Computed values

Y2CdPb3 (Cmmm), (130) surface by r2SCAN -> γ_surf 0.76 J/m^2
Ga4SnSb2Te (I-4), (102) surface by r2SCAN -> γ_surf 0.54 J/m^2
ZnV3(321) slab (Pm-3n) by r2SCAN -> γ_surf 2.31 J/m^2
BiSr4O7(100) slab (P21) by r2SCAN -> γ_surf 0.84 J/m^2
NiTeO4(10-1) slab (P2/c) by r2SCAN -> γ_surf 1.19 J/m^2
NiCoMg(112) slab (Imma) by r2SCAN -> γ_surf 1.90 J/m^2
ordered Mg0.8Hg0.2Se(11-23) slab (R3m) by r2SCAN -> γ_surf 0.53 J/m^2
Be2CaTe3(111) slab (Cc) by r2SCAN -> γ_surf 0.34 J/m^2
Ta4Ru (R-3m), (0001) surface by r2SCAN -> γ_surf 2.89 J/m^2
2H-tungsten(IV) telluride(0001) slab by r²SCAN+rVV10 -> γ_surf 0.20 J/m^2
Er6MnTe2 (P-62m), (10-10) surface by r2SCAN -> γ_surf 0.72 J/m^2
In2SrP2(10-10) slab (P63/mmc) by r2SCAN -> γ_surf 0.71 J/m^2